[RPBE at r2SCAN's lattice] zinc-blende GaAs [#216], O_As-v_Ga complex, charge 0, C3v symmetry, local vibrational mode: the only one, 2-fold degenerate (remark: another spin is lower in r2SCAN): harmonic wavenumber (64-site cell, one k-point) = 401 cm-1
[r2SCAN+rVV10] F/Ag(111) with 27.8 F atoms nm⁻² adsorbed on the originally clean surface, removal of one surface atom as Ag(g), 0.86 nm² cell (remark: not checked against measurements; a rebuilt layer, which a real surface needn't reach; an upper bound): removal energy (at the easiest site found, with any ligands taken from the surface) = 3.28 eV
[HSE06] cubic BAs, Brᵢ migration, path: the lowest for long-range travel, charge -1 (remark: not checked against measurements): migration barrier = 1.09 eV
[PBEsol] volume diffusion of arsenic in rhodium (remark: the same calculation in r2SCAN missed its lab check): activation energy including any defect formation = 3.12 eV
[r2SCAN+rVV10] perovskite-type BaTiO₃ in which yttrium replaces 1 of the titanium atoms and fluorine replaces 1 of the oxygen atoms in 8 formula units, lowest arrangement found, stress-free, space group P1 (remark: not checked against measurements): largest displacement of Ba from its ideal site = 0.18 Å
[rev-vdW-DF2] α-cristobalite SiO₂(101) slab bearing 4.9 single silanols (≡Si-OH) per square nanometer of surface, band of the antisymmetric N-C stretch of CH3 bonded to N (mixed with the rock of CH3 bonded to N; the lower in wavenumber of 2 such; one mode per cell) at the reacting site after the step O-SiMe3* + ZrCp(NMe2)3 → O-Zr(C5H5)(NMe2)2* + SiMe3(NMe2) (earlier: SiMe3(NMe2) binds at O-H and loses NMe2 as HNMe2), 1.6 nm² cell (remark: not checked against measurements; the product may have lower forms): infrared intensity (per cell, field normal to the surface) = 0.0 km/mol
[DD-PBE0 on HSE06 geometries] alpha-Al2O3 [R-3c], interstitial Ni, charge +3, spin 1/2, about Ci symmetry, nucleus: Al with 6 O at 1.80 to 2.12 Å, 2.85 Å from the atom with the most spin, mean of 2 alike: quadrupole coupling eQVzz/h of ²⁷Al = 3.09 MHz, net spin on the atom (in its Voronoi cell) = -0.001 electrons
[optB88-vdW//rev-vdW-DF2] reaction Ir(hfac)(CO)2(g) + (CH3)2NNH2(g) → Ir(s) + 2 CF3CHO(g) + CH3NCH2(g) + HCN(g) + 2 CO(g) + 1/2 H2(g), hfac: hexafluoroacetylacetonate (remark: this method missed its lab check, putting depositions too far uphill): electronic reaction energy = 3.77 eV, reaction free energy with each gas at 1 bar (200 °C) = -0.32 eV, reaction free energy with each gas at 1 bar (300 °C) = -1.06 eV, reaction free energy with each gas at 1 bar (400 °C) = -1.80 eV